Computed values

B2GP-PLYP-D3(BJ)//ωB97X-D3(BJ) gives MnH(CO) → Mn(CO) + H (gas phase) (remark: not checked against measurements; spin-contaminated; a ligand is only loosely held, with no true bond) a bond dissociation energy at 0 K of 1.88 eV.

HSE06 on r²SCAN geometries gives an O atom (bonded to 2 In and 2 Zn; to 2 In and 1 Zn without the defect; 2.94 Å from the defect) at an O vacancy holding two H (charge +2; as one H on metal and a hydroxyl; the missing O was bonded to 1 In, 1 Ga and 2 Zn; nearest metals Zn at 1.8 Å, Zn at 2.0 Å, Ga at 2.2 Å, In at 2.9 Å and Zn at 3.3 Å) in amorphous indium gallium zinc oxide with an atomic ratio of In:Ga:Zn = 2:1:2 (remark: such values missed their lab check; a learned potential made the glass) a ¹⁷O C_Q of 3.37 MHz.

rev-vdW-DF2 gives the reaction SiN(C(CH3)(NCH3))(CH3)* → Me-amd* + Si* on Si-terminated NiSi2(111) (Me-amd: N,N'-dimethylacetamidinate) a r(N···Si) of the scissile bond in the transition structure of 2.32 Å, a transition-state imaginary-mode wavenumber with immobile slab atoms, sign dropped of 101 cm⁻¹, a net adsorbate charge at the transition state from Bader analysis of -0.37 e and a ZPE(TS) − ZPE(reactant state) of -0.08 eV.

rev-vdW-DF2 gives SiH₃Cl adsorbed on the Ir(111)(2×2)-O surface with O in fcc hollows at 1/4 ML (intact molecule, surface coverage 0.98 nm^-2) (remark: not checked against measurements; at best metastable, as a reacted form is lower in r2SCAN+rVV10) a binding energy to the surface (negative if bound) of -0.59 eV.

optB88-vdW//rev-vdW-DF2 predicts that the bond scission of adsorbed SiHCl that gives SiH* and Cl* on copper (111) (remark: the same calculation in rev-vdW-DF2 missed its lab check) has an energy barrier for the surface reaction from the adsorbed initial state of 0.33 eV.

r²SCAN+rVV10 predicts that the reaction SiMe(NMe2)3 → C7H20N3Si* + H* (by C-H scission; SiMe(NMe2)3 = tris(dimethylamino)(methyl)silane) on Mo (110), bare (A = 1.12 nm² per cell) (remark: not checked against measurements) has a ΔE, separated reactants → adsorbed products, annealed surface of -2.69 eV.

ωB97M-V/SMD//B3LYP-D4 gives the second transition state in the aqueous cleavage of the Si-N bond of Si(NHSiH3)2(OH)-NHSiH3 (a cluster model of silicon nitride) by HF with H3O⁺ (3 further explicit waters, etchant at 1 mol/L, its parts already together, associative path; at this point: H transfer) a Si(central)–N(leaving) Wiberg index of 0.44, an intrinsic atomic orbital (IAO) charge on the Si center of 1.80 e and a q_IAO(leaving N) of -0.94 e.

PBEsol ΔSCF on r²SCAN+rVV10 geometries gives a C atom (in C4H9S; bonded to 3 H and C) of reacted BuSH (split into C4H9S (on W) and H (on W)) on bare (110)-oriented tungsten surface (areal coverage of 0.88 per square nanometer) (remark: its lab check passed, but had no case like this; other products may be lower) a C 1s binding energy (referenced to the Fermi level, calibrated to one measured line) of 284.74 eV.